DFT results

According to rev-vdW-DF2, an ordered monolayer of the phosphonic acid C6H6F9O3P (R-PO(OH)2 → RPO3H* + ½ H2, R = 1H,1H,2H,2H-perfluorohexyl) on bare RuAl(110) surface (2.28 molecules per nm², 2 per cell) (remark: not checked against measurements; r2SCAN+rVV10's magnetism here may be an artefact) has a reaction energy per molecule (from the uncoated surface and the gas, negative if favourable) of -2.32 eV, a reaction energy per area (from the uncoated surface and the gas, negative if favourable) of -5.3 eV/nm² and a work function of the uncoated surface of 4.95 eV. At the r2SCAN molecular dynamics level, one impact of a neutral 50 eV Ar atom on reconstructed clean β-Si3N4(0001) (incident at 75° from the normal, on a line that passes 1.55 Å from N 0.5 Å below the top and 1.64 Å from Si 0.9 Å below the top, slab at 0 K, at the moment of the greatest force on the projectile) (remark: one trajectory, not a mean) shows a force on the projectile of 14.1 eV/Å, a distance from the projectile to the nearest N atom of 1.88 Å, a depth of the projectile (below the host's highest atom, negative above it) of -0.99 Å and a kinetic energy of the projectile of 43.51 eV. According to DFT-r2SCAN, TaAl3 (space group I4/mmm, tetragonal) (D022 structure, under a constant hydrostatic pressure of 4 GPa, in tension along [001], other stresses relaxed, stress and strain counted from the hydrostatic state) (remark: past the first instability in r2SCAN) has a distance between the Ta-Al neighbours that the load stretches most (at 17.5% tensile strain) of 3.099 Å, a distance between the Ta-Al neighbours that the load stretches most (at 20% tensile strain) of 3.140 Å, a distance between the Ta-Al neighbours that the load stretches most (at 22.5% tensile strain) of 3.181 Å, a distance between the Ta-Al neighbours that the load stretches most (at 25% tensile strain) of 3.222 Å, a distance between the Ta-Al neighbours that the load stretches most (at 27.5% tensile strain) of 3.264 Å and a distance between the Ta-Al neighbours that the load stretches most (at 30% tensile strain) of 3.306 Å. According to r2SCAN+rVV10, a neutral As atom on N's site in clean AlN(10-10) surface (1.23 nm² cell) has a Bader charge of the As atom (in the top atomic layer) of -2.11 e, a Bader charge of the As atom (in the second atomic layer) of -2.18 e, a Bader charge of the As atom (in the fourth atomic layer) of -2.29 e and a Bader charge of the As atom (in the sixth atomic layer) of -2.31 e. At the LAK on r2SCAN geometries level, an O atom (bonded to 1 In and 3 Zn at 1.92 to 2.12 Å) in amorphous InGaZnO_x (In/Ga/Zn molar ratio 4/1/1) (defect-free, quenched sample 7) (remark: such values missed their lab check; a learned potential made the glass) shows a quadrupole coupling C_Q of ¹⁷O of 3.27 MHz. According to transition-state theory with Eckart tunneling on PW6B95-D3(BJ)//ωB97X-D3(BJ), the gas-phase ligand exchange RuCl4 + AlI3 → RuCl3I + AlClI2 (remark: not checked against measurements; in ωB97M-V at 300 °C it's limited by collisions, so only an upper bound; a ground state's spin is unsure; overstated, as the saddle lies below the reactants) has a log10 of the rate constant in cm³ molecule⁻¹ s⁻¹ (100 °C, high-pressure limit) of -9.7, a log10 of the rate constant in cm³ molecule⁻¹ s⁻¹ (200 °C, high-pressure limit) of -9.7, a log10 of the rate constant in cm³ molecule⁻¹ s⁻¹ (300 °C, high-pressure limit) of -9.7 and a log10 of the rate constant in cm³ molecule⁻¹ s⁻¹ (400 °C, high-pressure limit) of -9.6. At the optB88-vdW//rev-vdW-DF2 level, the reaction Rh(CH2CHCH)* → Rh* + CH2CHCH* on Al/Rh-terminated RhAl(110) precovered with 11.9 Al per nm² (1.01 nm² cell) (remark: the same calculation in rev-vdW-DF2 missed its lab check on clean surfaces' barriers; the saddle has no imaginary mode on a rigid slab; the surface itself rearranges) shows an activation barrier from the adsorbed reactant of 0.37 eV and a reverse activation barrier from the separately adsorbed products of 0.82 eV. According to r2SCAN+rVV10, the ligand transfer F* + AlCl(CH3)2 → Cl* + AlF(CH3)2, which hands Cl to a top Zr atom (originally bonded to 5 F and 3 O; already with 1 Cl in place of as many F) on ZrO2(-111) (monoclinic, fluorinated surface, 18.0 F/nm²) (1.33 nm² cell) (remark: not checked against measurements; the starting surface has a lower form; the surface is metastable, as it has a lower form) has an adsorption energy before reaction (negative if bound) of -1.44 eV and a reaction energy (from the separated reactants to the adsorbed products, before desorption) of -0.95 eV. At the ωB97M-V/C-PCM//B3LYP-D4 with no outer waters level, the complex formation equilibrium C3H4N2 + [Zn(C3H4N2)2(H2O)4]²⁺ ⇌ [Zn(C3H4N2)3(H2O)3]²⁺ + H2O in aqueous medium (ligand, in any protonation state: imidazole) (remark: the same calculation in ωB97M-V/SMD missed its lab check) shows a log10 of the binding constant at 25 °C of 4.0. At the HSE06-D3(BJ)//r2SCAN+rVV10 level, the reaction SiCl3* → SiCl2* + Cl* (further dissociation; following Si2Cl6 → SiCl3* + SiCl3*; the grafted Si is bonded to one Ge of the surface; SiCl3 = trichlorosilyl) on bare Ge(100), with buckled dimers (p(2×2)) (1.28 nm² cell) (remark: not checked against measurements) shows a reaction energy of 0.25 eV and a reaction energy (to the product, at the best site found) of -0.06 eV. At the harmonic transition-state theory on r2SCAN+rVV10//rev-vdW-DF2 level, the reaction Hf(N(CH3)2)3(NH3)(Cp)* → Hf(N(CH3)2)2(NH3)(Cp)* + N(CH3)2* on Hf/N-terminated HfN(100) (remark: the same calculation in rev-vdW-DF2 missed its lab check on barriers) shows a log10 of the forward rate constant in s⁻¹ (200 °C) of 7.6, a log10 of the forward rate constant in s⁻¹ (300 °C) of 8.5, a log10 of the forward rate constant in s⁻¹ (400 °C) of 9.2 and a log10 of the backward rate constant in s⁻¹ (300 °C, per site at unit coverages) of -0.4. At the r2SCAN molecular dynamics level, one impact of a neutral 25 eV Ar atom on pristine MgO(100) (incident along the normal, aimed at a point 0.1 Å from the middle of the widest gap between the top atoms, on a line that passes 1.40 Å from O at the top and 1.45 Å from Mg at the top, slab at 0 K) (remark: not checked against measurements; the total energy wasn't well conserved; one trajectory, not a mean) shows a kinetic energy of the reflected Ar of 10.43 eV and a share of its energy that the reflected Ar keeps of 41.7 %.